Calculated properties

compound  space group  case  functional  remark  result
iron monoaluminide  Pm-3m, #221  tensile axis ∥ [110], all other σij = 0  r2SCAN meta-GGA  a lower, probably false magnetic state was set aside; run without spin, though a magnetic state lies lower at the highest stress  volume strain εV in tension at ε = 1% 0.5 %; volume strain εV in tension at ε = 2.5% 1.4 %; volume strain εV in tension at ε = 5% 2.9 %
Ru  Fm-3m  in tension along [211], other stresses relaxed  r2SCAN meta-GGA  past the first instability in r2SCAN  volume strain εV in tension at ε = 7.5% 4.1 %; volume strain εV in tension at ε = 10% 5.6 %; volume strain εV in tension at ε = 12.5% 7.1 %; volume strain εV in tension at ε = 15% 8.4 %; volume strain εV in tension at ε = 17.5% 9.7 %; volume strain εV in tension at ε = 19% 10.3 %